FeHfSe (F-43m, No. 216), -1.2% uniaxial strain along [111] by rSCAN (remark: doubtful: it includes the strain energy of another functional's geometry) → strain energy 2.878 meV atom⁻¹
cubic barium zirconate, +0.5% uniaxial strain along [111] by rigid-ion Morse (force field) → strain energy 0.247 meV atom⁻¹, longitudinal stress in uniaxial tension (+) or compression (−) 1.074 GPa
ordered CoGe0.25Si0.75 (R3, No. 146), +1% biaxial strain in the (0001) plane, other dimensions held by MACE-MPA-0 (machine-learned potential) → strain energy 3.650 meV atom⁻¹, mean in-plane stress σ∥ (positive = tensile) 5.079 GPa
SnZrBa2O6 (P4/mmm, No. 123), +2% uniaxial strain along [110] by rigid-ion Morse (force field) → strain energy 4.446 meV atom⁻¹, longitudinal stress in uniaxial tension (+) or compression (−) 4.792 GPa
Al2Cu2Ti3 (I4mm, No. 107), -1.5% biaxial strain in the (001) plane by EAM (force field) → strain energy 1.481 meV atom⁻¹, mean in-plane stress σ∥ (positive = tensile) -1.107 GPa
CuBS2 (I-42d, No. 122), +1% biaxial strain in the (001) plane, other dimensions held by DFT-PBEsol → strain energy 1.860 meV atom⁻¹
Ti2ZrMoSi4 (Pm), +2.4% uniaxial strain along [100] by MACE-MPA-0 (machine-learned potential) → strain energy 6.246 meV atom⁻¹, longitudinal stress in uniaxial tension (+) or compression (−) 5.410 GPa
In6P5As (Pm, No. 6), +1% biaxial strain in the (001) plane by PET-OMAD-S (machine-learned potential) → strain energy 2.170 meV atom⁻¹, mean in-plane stress σ∥ (positive = tensile) 1.312 GPa
Pb2FeTaO6 (lead iron tantalate) (Pmm2, No. 25), -1% biaxial strain in the (010) plane by PET-OMat-S (machine-learned potential) (remark: not the ground state) → strain energy 1.962 meV atom⁻¹, mean in-plane stress σ∥ (positive = tensile) -2.468 GPa
Sc3InO6 (R3, No. 146), -2% biaxial strain in the (0001) plane by DFT-PBEsol → strain energy 10.59 meV atom⁻¹, mean in-plane stress σ∥ (positive = tensile) -7.196 GPa
VTa3O10 (Amm2, No. 38), +1.5% shear strain between [001] and [100] by DFT-PBE → strain energy -0.803 meV atom⁻¹, shear stress -0.264 GPa
Li5PS4Cl2 (Amm2, No. 38), +1% biaxial strain in the (001) plane by PET-OMAD-S (machine-learned potential) → strain energy 0.727 meV atom⁻¹, mean in-plane stress σ∥ (positive = tensile) 0.608 GPa
Bi2GaInS6 (P-6m2), +3% uniaxial strain along [0001], other dimensions held by SevenNet-0 (machine-learned potential) → strain energy 5.230 meV atom⁻¹, longitudinal stress in uniaxial tension (+) or compression (−) 2.113 GPa
SnSi2O6 (C2, No. 5), +3.6% shear strain between [001] and [010] by DFT-PBE → strain energy 1.105 meV atom⁻¹, shear stress 0.713 GPa
monoclinic zirconia (P2_1/c, No. 14), -0.75% uniaxial strain along [010] by DFT-PBEsol → strain energy 0.496 meV atom⁻¹, longitudinal stress in uniaxial tension (+) or compression (−) -1.726 GPa
MnFe2 (P-3m1), +1.5% biaxial strain in the (10-10) plane, other dimensions held by SevenNet-0 (machine-learned potential) → strain energy 3.467 meV atom⁻¹, mean in-plane stress σ∥ (positive = tensile) 3.277 GPa